First-principles data

| Crystal | Symmetry | Case | Method | Remark | Result |
|---|---|---|---|---|---|
| gas-phase dissociation Mo(EtCp)H2 → MoH2 + EtCp | - | - | B2GP-PLYP-D3(BJ)//ωB97X-D3(BJ) | not checked against measurements | bond dissociation energy D_0 3.67 eV |
| parallel bilayer of WSe2 with its upper layer shifted 1/6 of the cell's long diagonal from AbA AbA stacking | - | under a vertical pressure of 0.5 GPa, sites lettered from the bottom, anions in capitals, AbA BcB is at 1/3 | r2SCAN+rVV10 | not checked against measurements | generalized stacking fault energy (enthalpy) relative to AbA BcB 53.19 meV per unit cell; interlayer distance between facing atomic planes 3.547 angstrom; potential step (top vacuum minus bottom vacuum) -9.5 mV |
| underdense amorphous InGaZnO4 of density 5.53 g/cm³ | - | In atom (neighbours O at 2.13, 2.16, 2.18, 2.20, 2.24 and 2.42 Å; nearest metal Zn at 3.27 Å; 3.95 Å from the defect) at an O vacancy holding one H (charge 0; as H on metal; the missing O was bonded to 2 In and 1 Ga; nearest metals Ga at 1.7 Å, In at 2.6 Å, Ga at 2.9 Å, Zn at 3.2 Å and Ga at 3.5 Å) | LAK on r2SCAN geometries | a learned potential made the glass; it may ionize in a larger cell; this form is never the stable one in HSE06 | s-like net spin within the atom's PAW radius 0.005 electrons; p-orbital spin population in the atom's PAW sphere 0.001 electrons; on-site d spin population (PAW sphere) 0.000 electrons |
| bare AlN(10-10) | - | band of the antisymmetric deformation of CH3 bonded to Al and Si (mixed with the antisymmetric deformation of CH3 bonded to Si; 2 modes per cell) at the reacting site after the step SiMe3(NMe2) → SiMe3* + NMe2*, A_cell = 0.9 nm² | r2SCAN+rVV10 | the product may have lower forms | contribution of the assigned motion to the band 51 % |
| AsCuHfSi | P4/nmm, #129 | r²SCAN geometry | LAK + Boltzmann transport with a constant mean free path | the same calculation in r2SCAN missed its lab check; a component's sign depends on the scattering that is assumed; so anisotropic that a polycrystal's value can lie far from the mean | ordinary RH (B ∥ a, B → 0, 295 K) -8.98 ×10⁻¹⁰ m³/C; low-field ordinary Hall coefficient RH at 295 K for B ∥ c -0.335 ×10⁻¹⁰ m³/C; low-field ordinary Hall constant at 295 K, averaged over field directions (positive if hole-like) -6.10 ×10⁻¹⁰ m³/C |
| monoclinic HfO2 | - | vacancy–silicon defect pair (VHf–SiHf), lowest-energy configuration for each charge state | HSE06 | the supercell may bias an open shell's anisotropy; not checked against measurements | lowest of the three principal elastic dipole components, charge -3, Fermi level pinned to the VBM (positive = lattice dilation) 3.2 eV; intermediate principal component of the defect elastic dipole in charge state -3, Fermi energy at the valence-band maximum, positive for a defect that expands the host 3.8 eV; maximum principal elastic dipole, charge -3, EF − E_VBM = 0 (positive for expansion) 17.1 eV |
| gas-phase dissociative ionization e⁻ + GeMeI3 → GeI3⁺ + CH3 + 2 e⁻ | - | - | B2GP-PLYP-D3(BJ)//ωB97X-D3(BJ) | not checked against measurements | thermochemical threshold Eth(0 K) 10.45 eV |
| CHC + O → C2 + OH reaction with all species adsorbed on Ru(10-15) | - | - | rev-vdW-DF2 | not checked against measurements | reaction energy for separately adsorbed reactants and products 0.38 eV |